DFT results

PdCd₃ (Pm3̄m, no. 221) / PET-MAD-S 1.6 (machine-learned potential) / ΔH_f: -0.24 eV/atom
RuIr₂Si₆ (I4/mmm, no. 139) / rVV10 (remark: doubtful: it includes the strain energy of another functional's geometry) / ΔH_f: -0.26 eV/atom
ZrSSe (Cm), sheet, 1 layer / r2SCAN (remark: doubtful: it includes the strain energy of another functional's geometry) / ΔH_f: -1.68 eV/atom
YPt₂Si₂ (P4/nmm, no. 129) / PBEsol (remark: doubtful: it includes the strain energy of another functional's geometry) / ΔH_f: -1.15 eV/atom
Cd₄S₃O (Pm3̄m, no. 221) / RPBE / ΔH_f: -0.45 eV/atom
Te₅Se (C2, no. 5) / PBE+D3(BJ) / ΔH_f: 0.00 eV/atom
MgZnTe2 (Pmn21) / PBE / ΔH_f: -0.66 eV/atom
GeCSi4 (P-1) / r2SCAN / ΔH_f: 0.10 eV/atom
CrGeTe2 (Pnnm) / LDA (remark: doubtful: it includes the strain energy of another functional's geometry) / ΔH_f: 0.15 eV/atom
La8Sn5Pb (I-4) / PBEsol / ΔH_f: -0.77 eV/atom
AlGa₇As₄Sb₄ (Pm, no. 6) / PBEsol / ΔH_f: -0.20 eV/atom
ordered Mg₀.₅Zn₀.₅Se (R3m, no. 160) / LAK (remark: doubtful: it includes the strain energy of another functional's geometry) / ΔH_f: -1.16 eV/atom